Within r²SCAN+rVV10, ZnTe(110) deposited on RbH(110), lattice match 3 is found to have an interfacial work of separation of 0.947 J m-2, a minimum distance across the interface d_min of 1.65 Å and an interface dipole potential of 3.36 eV.
Ag3Sn(001) deposited on MgSb2O6(001), lattice match 2 was studied in r²SCAN+rVV10 (remark: this method failed a lab check: work of separation), where its interfacial work of separation equals 1.89 J m-2.